Br1 H4 N1(1 1 0) slab in P-43m, #215, t_film = 5.6 Å; PET-OMAD-S+D3(BJ) (machine-learned potential); γ_surf 0.27 J m⁻²